Computed values

## tetragonal Y2BiO2 [I4/mmm, no. 139], r2SCAN lattice parameters and atomic positions
HSE06 results
mean Fermi velocity: 13.6 ×10⁵ m/s

## gas-phase dissociation Zn(OH)(acac)⁺ → Zn(acac) + OH⁺, acac: acetylacetonato
ωB97M-V//ωB97X-D3(BJ) results
remark: not checked against measurements
dissociation energy at 0 K: 8.61 eV

## the aqueous cleavage of the Si-N bond of Si(OH)3-NHSi(CH3)3 (a cluster model of SiCN) by HF2⁻, 3 further explicit waters, etchant at 1 mol/L, associative path
ωB97M-V/SMD//B3LYP-D4 results
remark: this method missed its lab check; ωB97M-V's Si-N barriers are far below those from measured etch rates
gas-phase electronic part of the Gibbs energy barrier at 25 °C: -67.3 kJ/mol
continuum solvation part of the Gibbs energy barrier at 25 °C: 29.5 kJ/mol
zero-point part of the Gibbs energy barrier at 25 °C: 23.3 kJ/mol
thermal enthalpy part of the Gibbs energy barrier at 25 °C: -3.4 kJ/mol
entropic (-TΔS) part of the Gibbs energy barrier at 25 °C: 62.5 kJ/mol

## NH adsorbed on hydroxylated m-HfO2(-111), 2.3 terminal + 2.3 bridging OH nm⁻², molecularly adsorbed at 0.76 per nm²
rev-vdW-DF2//r²SCAN+rVV10 results
remark: not checked against measurements
adsorption energy (negative if bound): -2.23 eV

## Ga dangling-bond centre with two As and one O neighbours near the interface of Al2O3 and cation-terminated In0.5Ga0.5As(001), 0.5 Å into the In0.5Ga0.5As from interface 1, the upper cation-terminated (001) face of In0.5Ga0.5As against Al2O3, total charge 0, reaction: Ga• + H2O → Ga-OH + H
LC-ωPBE results
remark: one path at one site in one model; the dangling bond's spin starts on another atom; the released atom ends up bonded, not free; the reactants have a lower arrangement; not checked against measurements
forward barrier: 0.96 eV

## decomposition SiH2CH2CHCH2* → SiHCH2CHCH2* + H* over Si-terminated IrSi(011), indexed with b < a < c
RPBE//rev-vdW-DF2 results
activation barrier from the adsorbed reactant: 0.30 eV

## CH2CH(ads) → CH2(ads) + CH(ads) on mixed-terminated (Al/Rh) RhAl(110)
harmonic transition-state theory on optB88-vdW//rev-vdW-DF2 results
remark: the same calculation in rev-vdW-DF2 missed its lab check on barriers; the saddle has no imaginary mode on a rigid slab
log10 of the forward rate constant in s⁻¹ (200 °C): -2.7
log10 of the forward rate constant in s⁻¹ (300 °C): 0.1
log10 of the forward rate constant in s⁻¹ (400 °C): 2.1
log10 of the backward rate constant in s⁻¹ (300 °C, per site at unit coverages): 7.8

## tetragonal (P42/nmc) Hf0.5Zr0.5O2 with V on 12.5% of the cation sites and N on 6.25% of the anion sites, stress-free, one quasi-random Hf14Zr14V4O60N4 cell
r²SCAN+rVV10 results
remark: the tetragonal cell is distorted, and is tetragonal only on average
effective coordination number of O: 3.1
mean bond length of O: 2.093 Å
effective coordination number of N: 1.0
mean bond length of N: 1.667 Å

## amorphous multicomponent oxide with In, Ga and Zn cations in a mole ratio of 5:1:3, O atom (bonded to 2 In and 2 Zn; 3.47 Å from the defect) at an O vacancy holding one H (charge -1; as H on metal; the missing O was bonded to 2 In, 1 Ga and 1 Zn; nearest metals Ga at 2.0 Å, In at 2.2 Å, In at 2.2 Å, Zn at 2.3 Å and In at 3.4 Å)
LAK on r²SCAN geometries results
remark: such values missed their lab check; a learned potential made the glass; it may ionize in a larger cell; metals trap two of the electrons, and in HSE06 such forms are almost never as stable as charge +1
quadrupole coupling C_Q of ¹⁷O: 2.45 MHz

## amorphous In-Zn oxide (In:Zn = 1:2), In atom (neighbours O at 2.08, 2.09, 2.22 and 2.27 Å; nearest metal Zn at 2.97 Å; 1.92 Å from the defect) with the most spin in its sphere at an O vacancy holding one H (charge 0; as H on metal; the missing O was bonded to 1 In and 3 Zn; nearest metals In at 1.9 Å, Zn at 1.9 Å, In at 2.4 Å, In at 2.6 Å and Zn at 3.2 Å)
LAK on r²SCAN geometries results
remark: a learned potential made the glass; it may ionize in a larger cell; this form is never the stable one in HSE06
net s spin on the atom (in its PAW sphere): 0.060 electrons
net p spin on the atom (in its PAW sphere): 0.047 electrons
net d spin on the atom (in its PAW sphere): 0.005 electrons

## pristine amorphous InGaZnO4, etch step PF3(g) → F (on 1 In and 1 Zn) + PF2 (on 1 O) (PF3 breaking its P-F bond), lateral cell size: 1.16 nm²
HSE06-D3(BJ)//r²SCAN+rVV10 results
remark: one patch of a glass that a learned potential made
computed gap of the thin slab with its surface states (before the step): 2.99 eV
highest occupied level of the slab (before the step, relative to vacuum): -8.03 eV
lowest unoccupied level of the slab (before the step, relative to vacuum): -5.04 eV
computed gap of the thin slab with its surface states (at the transition state): 3.10 eV
computed gap of the thin slab with its surface states (with the products adsorbed): 2.93 eV

## gas-phase dissociation AlCpMe2⁻ (rearranged) → AlMe2 + Cp⁻
ωB97M-V//ωB97X-D3(BJ) results
remark: not checked against measurements; the ion is at best metastable
dissociation energy at 0 K: 1.57 eV

## β-trisilicon tetranitride, Ge(N) defect, charge -1, on the N site with 3 Si at 1.73 to 1.74 Å, atom: Si with 3 N at 1.75 to 1.77 Å and 1 Ge at 2.21 Å, 1.8 Å from the defect
HSE06 ΔSCF on r²SCAN geometries results
remark: such values missed their lab check; the frozen core may make Si's shifts 10 to 20% too large
core-level Si 2p binding-energy shift (relative to the perfect crystal): -1.85 eV

## tetragonal Ti2N (dititanium nitride) [P4_2/mnm, no. 136], O trapped at a vacancy of N, nearest neighbors of O: 6 Ti
r²SCAN results
remark: not checked against measurements
binding energy of interstitial O to the vacancy (positive if they attract, without zero-point energy): 1.69 eV
binding energy of interstitial O to the vacancy (positive if they attract, with zero-point energy): 1.68 eV

## wurtzite Al0.67Sc0.33N(0001) capacitor with short-circuited Pt(111) electrodes, 8 cation planes thick, ordered alloy with zigzag chains of the rarer cation, fcc Pt strained to fit the film, abrupt single-domain model, with 1/3 N removed for each outermost cation at its top interface, polarized toward the top interface
RPBE on r²SCAN+rVV10 geometries results
remark: the same calculation in HSE06 missed its lab check; a band edge may be pinned at the Fermi level
electron barrier (interface that the polarization points away from): 1.44 eV
electron barrier (interface that the polarization points toward): 0.19 eV
hole barrier (interface that the polarization points away from): 1.16 eV
hole barrier (interface that the polarization points toward): 2.40 eV

## gas-phase dissociative electron attachment e⁻ + SiMeI3 → SiI3⁻ + CH3
r²SCAN-D4//ωB97X-D3(BJ) results
remark: not checked against measurements
thermochemical threshold energy at 0 K: 0.24 eV

## IrF6 adsorbed on Ir(111) precovered with 3.9 NH per nm², 1.03 nm² cell
rev-vdW-DF2 results
remark: the layer has a lower arrangement that the search missed; the search may have missed a lower arrangement of the layer
shortest bond from adsorbate F to surface Ir: 2.17 Å
longest Ir-F bond length within the adsorbate: 2.01 Å

## α-diarsenic triselenide, H(i) defect
r²SCAN+rVV10 with HSE06 band edges results
remark: a lower state may be missing; such peaks were too low in GaN
emission peak if radiative (electron capture at charge 0): 0.81 eV

## 4H-carborundum [P6_3mc, no. 186], N(i)-N(i) pair, 4H polytype, charge -1, spin 1/2, about C1 symmetry, nucleus: Si with 4 C at 1.85 to 1.90 Å, 2.52 Å from the atom with the most spin
DD-PBE0 on HSE06 geometries results
remark: this charge is never the stable one; the isotropic part lacks core polarization
isotropic ²⁹Si hyperfine coupling a: -127 MHz
axial ²⁹Si hyperfine coupling b (A∥ = a + 2b): -11.8 MHz

## (0001)-oriented α-Al2O3 with its surface hydroxylated to 15.3 bridging OH per nm², surface O atom (bonded to H and 2 Al, and to Hf of the adsorbate; donating 2 H bonds to O; 0.2 Å above the adsorbate-free surface's top heavy atom) beside intact adsorbed Hf(OiPr)4, adsorbate coverage of 0.73 per nm²
HSE06 ΔSCF on r²SCAN+rVV10 geometries results
remark: its lab check passed, but had no case like this
core-level O 1s binding energy (from the vacuum level of the adsorbate-free surface, calibrated to one measured line): 535.96 eV
core-level O 1s binding-energy shift (relative to the substrate's own line): 1.81 eV

## tetragonal WSi2 (tungsten silicide) [I4/mmm, no. 139], C11b-type, under equal biaxial tensile strains in (100), zero stress normal to the plane
PBEsol results
remark: past the first instability in r2SCAN
mean in-plane true stress (at 10% biaxial strain): 30.5 GPa
mean in-plane true stress (at 11.2% biaxial strain): 31.1 GPa
mean in-plane true stress (at 12% biaxial strain): 31.0 GPa
mean in-plane true stress (at 12.5% biaxial strain): 30.3 GPa
mean in-plane true stress (at 13% biaxial strain): 28.7 GPa
mean in-plane true stress (at 14% biaxial strain): 23.8 GPa

## free pair of neutral neon and titanium atoms, pair energy minus the sum of the isolated-atom energies, lowest state found
scalar-relativistic MP2 results
remark: not checked against measurements
interaction energy (1.5 Å apart): 5.593 eV
interaction energy (1.6 Å apart): 3.644 eV
interaction energy (1.8 Å apart): 1.693 eV
interaction energy (2 Å apart): 0.934 eV
interaction energy (2.2 Å apart): 0.597 eV
interaction energy (2.4 Å apart): 0.407 eV

## IrSb [P63/mmc], r2SCAN structure
HSE06 results
remark: the lattice has imaginary phonons at 295 K in one or more functionals
mean Fermi velocity: 10.5 ×10⁵ m/s

## gas-phase reaction SMe2 → SMe + Me
a collision-limit estimate on PBE0-D3(BJ) results
remark: not checked against measurements
log10 of an upper bound on the high-pressure rate constant in s⁻¹ (200 °C): -14.8
log10 of an upper bound on the high-pressure rate constant in s⁻¹ (300 °C): -9.1
log10 of an upper bound on the high-pressure rate constant in s⁻¹ (400 °C): -5.0